Computed values

compound & symmetry & case & method & remark & result \\
\hline
MgO & - & sodium incorporated on the magnesium sublattice next to the magnesium vacancy (Na_Mg–V_Mg), charge +1, spin 2, about C2v symmetry, nucleus: O with 6 Mg at 2.07 to 2.14 Å, 5.01 Å from the atom with the most spin, mean of 4 alike & r²SCAN on HSE06 geometries & in a test radical the isotropic part was over 25% off the all-electron value & ¹⁷O isotropic hyperfine coupling constant -1.03 MHz; electron–nuclear dipolar coupling constant T for ¹⁷O (A∥ = A_iso + 2T) -1.60 MHz \\
slab model of the orthorhombic Pca21 Hf0.5Zr0.5O2 (011) surface (free-standing, 8 cation layers) & - & unpassivated surfaces, -1.5% equibiaxial strain, polar direction c, Hf and Zr ordered in alternate layers & r²SCAN+rVV10 & not checked against measurements; it may have no barrier to the lower form; only metastable & mean cation–anion bond length in cation layer 1 (numbered from the positively polarized face) 2.067 Å; mean cation–anion bond length in cation layer 2 (numbered from the positively polarized face) 2.132 Å; mean cation–anion bond length in cation layer 3 (numbered from the positively polarized face) 2.116 Å; mean cation–anion bond length in cation layer 4 (numbered from the positively polarized face) 2.108 Å; mean cation–anion bond length in cation layer 5 (numbered from the positively polarized face) 2.109 Å; mean cation–anion bond length in cation layer 6 (numbered from the positively polarized face) 2.122 Å \\
a free-standing (100) film of 6 cation layers cut from polar orthorhombic (Pca21) Hf0.5Zr0.5O2 & - & polar axis c, Hf and Zr in alternate planes, 1×2 cell, bare, doped with 2 Sc for Hf and 1 O vacancy per 51 Å² cell, dopants in the second cation layer at the face with the lower vacuum level before doping & r²SCAN+rVV10 & not checked against measurements; the doped film is only metastable & Sc incorporation energy from bixbyite Sc2O3 with monoclinic HfO2 formed 0.511 eV per Sc; change in vacuum level difference upon doping (initially higher-E_vac face minus initially lower-E_vac face) 0.21 eV \\
near-interface H_i at the GaN(0001)/Al2SiO5 interface & - & N-face (000-1) GaN against Al2SiO5, interface 2, 5.1 Å into the GaN, neighbours 1 N (charge +1) or 3 Ga (charge -1) & TASK & one site in one model; shallow levels aren't counted & stable charge state q at E_F = E_V (GaN) 1 e; stable charge state at the CBM of GaN -1 e \\
hydroxylated m-ZrO2(-111) slab with 4.5 bridge-bonded OH per nm² of surface & - & F atom (bonded to C; accepting an H bond from O; one of 3 alike) of intact adsorbed hexafluorobutadiene, adsorption density 0.75 nm⁻² & HSE06 ΔSCF on r²SCAN+rVV10 geometries & its lab check passed, but had no case like this; less sure, as electrons probably drifted into a level that the hole pulls down & F 1s binding energy (referenced to the vacuum level of the adsorbate-free surface, calibrated to one measured line) 691.48 eV \\
amorphous mixed oxide of indium, gallium and zinc in the atomic proportions 1:2:1 & - & O atom (bonded to 2 Ga and 1 Zn; 3.26 Å from the defect) at an O vacancy (charge +2; the missing O was bonded to 1 In and 2 Ga; nearest metals Ga at 2.0 Å, In at 2.4 Å, Ga at 3.0 Å, Ga at 3.1 Å and Ga at 3.2 Å) & r2SCAN & not checked against measurements; a learned potential made the glass; without the cell's charged background, about 0.2 eV higher per unit of positive charge; with the core hole its sign may differ & initial-state ΔBE(O 1s) vs. the O mean in the defect-free film 0.33 eV; initial-state O 1s core-level binding energy shift relative to the same atom in the defect-free structure -0.14 eV \\
hydroxylated (-111) surface of monoclinic HfO2 with 2.3 terminal and 2.3 bridging OH groups per nm² & - & Br atom (in Br2HHfO; bonded to Hf, and to Hf of the surface) of the adsorbed product of the step O-HfBr3* + H2O → O-HfBr2(OH)* + HBr (earlier: HfBr4 binds at O-H and loses Br as HBr), adsorption density 0.76 nm⁻² & r²SCAN on r²SCAN+rVV10 geometries & the product may have lower forms & ground-state Bader charge of Br -0.69 e; q_Bader(Br) with the core hole (hole charge included) 0.05 e; Bader electrons gained by the adsorbate upon core-hole creation (overestimates the charge transfer) 0.22 \\
Ni(CH2CHCH2)2* scission to Ni(CH2CHCH2)(CH2CCH2)* + H* over Ni-terminated δ-phase Ni2Si (100) (lattice axes b < a < c) carrying 6.7 preadsorbed CH3 per nm² & - & 1.05 nm² of surface per periodic cell & harmonic transition-state theory on optB88-vdW//rev-vdW-DF2 & the same calculation in rev-vdW-DF2 missed its lab check on clean surfaces' barriers; the layer rearranges into a higher form than its reference, and a lower one may exist; may be too fast, as any rise to the separated fragments isn't counted & log10 k_f(200 °C) in s⁻¹ 1.0; log10 k_f(300 °C) in s⁻¹ 2.9; log10 k_f(400 °C) in s⁻¹ 4.3; log10 of the reactive uptake coefficient at 300 °C, excluding site blocking by the layer -8.2 \\
cubic In2O3 & - & molybdenum incorporated on the indium sublattice (Mo_In), charge +1, spin 1, on the In site with 6 O at a mean 2.19 Å, about C2 symmetry, nucleus: In with 6 O at 2.13 to 2.28 Å, 3.85 Å from the atom with the most spin, mean of 2 alike & DD-PBE0 on HSE06 geometries & - & C_Q(¹¹⁵In) 178 MHz; N↑ − N↓ in the atom's Voronoi cell 0.003 electrons \\
tin substituting for gallium together with added fluorine near the amorphous Al2O3/amorphous InGaZnO4 interface & - & a-InGaZnO4 side of interface 1, d = 0.6 Å & HISS & one site in one model; the glass itself may hold the carrier; the passivant doesn't stay bonded at the defect; includes a wider rearrangement of the stack; involves a charge at which the stack's own anions bond to each other; its depth differs with its charge; the same calculation in HSE06 missed its lab check & (+2/0) charge transition level above the VBM of amorphous InGaZnO4 0.78 eV \\
polar orthorhombic (Pca21) HfO2 with Gd on 12.5% of the cation sites and F on 6.25% of the anion sites & - & stress-free, one quasi-random Hf28Gd4O60F4 cell, single domain, axis 1 the long one and 3 along the polarization as counted from fluorite & r²SCAN+rVV10 & not checked against measurements & elastic stiffness C44 87 GPa; elastic stiffness C55 88 GPa; elastic stiffness C66 122 GPa \\
beta-Si3N4 & P63/m & Ag on Si's site, charge -1, spin 1, about Cs symmetry, nucleus: Si with 4 N at 1.69 to 1.74 Å, 3.19 Å from the atom with the most spin, mean of 2 alike & PBEsol on HSE06 geometries & - & N↑ − N↓ in the atom's Voronoi cell 0.011 electrons \\
reaction Si(OSiH3)3-OH + HO2⁻ (aq, Si-O cleavage, anion O-O bond kept, SiO2 cluster model) & - & 3 additional explicit H₂O, etchant at 1 mol L⁻¹, associative reaction path & LC-ωPBE-D3(BJ)/SMD//B3LYP-D4 & this method missed its lab check; the change with temperature is unreliable & log10 of the pseudo-first-order Eyring rate constant per bond in s⁻¹ at 80 °C and 1 mol/L etchant 2.1 \\
a single Ir adatom on Ag(111) under 1.5% of biaxial tension & - & - & r²SCAN+rVV10 & this method missed its lab check on metal adatoms; functionals disagree on its spin & adsorption energy relative to the free atom (negative = bound) -3.328 eV \\
Au & - & vacancy-assisted diffusion of substitutional zinc on gold sites, path: the lowest for long-range travel & PBEsol & a rival form or path lies close; this method missed its lab check & minimum eigenvalue of ΔP_ij = P_ij(saddle) − ⟨P_ij(ground state)⟩, averaged over orientations, P being the elastic dipole tensor (positive for expansion) 0.5 eV; ΔP_2 (ΔP_1 ≤ ΔP_2 ≤ ΔP_3), principal values of the saddle-point elastic dipole minus the orientation-averaged ground-state dipole, positive = expansive 1.1 eV; largest eigenvalue of ΔP_ij = P_ij(saddle) − ⟨P_ij(ground state)⟩ averaged over orientations (positive for lattice expansion) 5.4 eV \\
GaN & - & cadmium incorporated on the gallium sublattice (Cd_Ga), charge 0, spin 1/2, about Cs symmetry, nucleus: Ga with 4 N at 1.94 to 1.95 Å, 3.52 Å from the atom with the most spin & PBEsol on HSE06 geometries & the isotropic part lacks core polarization & gallium-69 contact hyperfine constant -14.2 MHz; ⁶⁹Ga anisotropic hyperfine parameter b (A∥ = a + 2b) 0.55 MHz \\